Ce3Ir2B2N3 (space group I4/mmm)
functional: r²SCAN
states at Fermi level with spin-orbit coupling: 0.54 per eV per atom